Simulation summary

the V$_{3}$S$_{4}$ (110) surface [C2/m] (terminated by S over V, S, V, S and V) was studied in r²SCAN, where its work function Φ equals 5.11 eV.
Within r2SCAN with HSE06 band edges, Si on the Ga site (Si$_\text{Ga}$) in GaZn$_{2}$AgSe$_{4}$ [I$\bar{4}$2m] (under the most favorable growth conditions for the defect) is found to have a formation energy with the Fermi level at midgap of 0.33 eV.
the SnP$_{4}$O$_{11}$ (010) surface [Cmce] (terminated by Sn over 2 O, from the bulk band edges) was studied in HSE, where its EA equals 1.73 eV.
The (021) surface of Ca2InN [Cmcm] (ending in half a plane of Ca over N) was studied in r²SCAN, where its Ca surface-atom displacement along the outward normal, referenced to the slab center equals -0.08 angstrom.
A vacant Sb site (Va$_\text{Sb}$) in MgSr$_{2}$Sb$_{2}$ [Cmc2$_{1}$] (4a site (0, 0.44, 0.79), most favorable growth conditions for the defect) was studied in r2SCAN+rVV10 with HSE06 band edges, where its E$_{f}$(q = +3, E$_{F}$ = E$_{VBM}$) equals 0.30 eV, its E$_{f}$(q = +2, E$_{F}$ = E$_{VBM}$) equals 0.13 eV, its E$_{f}$(q = +1, E$_{F}$ = E$_{VBM}$) equals 0.59 eV, its E$_{f}$(q = 0, E$_{F}$ = E$_{VBM}$) equals 1.86 eV and its E$_{f}$(q = -1, E$_{F}$ = E$_{VBM}$) equals 3.54 eV.
Within r²SCAN, the Ru$_{2}$ZnBa$_{3}$O$_{9}$ (0001) surface [P6$_{3}$/mmc] (terminated by half a plane of Zn over 3 O) is found to have a site-projected magnetic moment of the outermost Ru atoms of 1.31 Bohr magnetons.
As as a dilute alloying solute in Fe3C-type Pt$_{3}$Si was studied in r²SCAN (remark: it replaces Si), where its enthalpy of solution at saturation equals 0.47 eV and its misfit volume ΔV equals 4.0 Å³ per solute atom.
A random substitutional alloy of Mg$_{0.625}$Cr$_{0.375}$O [Fm$\bar{3}$m] was studied in r²SCAN (remark: The cell didn't keep the structure that is given, since it was strained by 7%, so its values are those of a distorted form), where its E$_{mix}$ equals 12.1 meV/atom, its interaction parameter of mixing Ω$_{mix}$ equals 0.103 eV per shared site, its theoretical density equals 4.25 g/cm3 and its relative volume deviation from Vegard's law equals 3.9 %.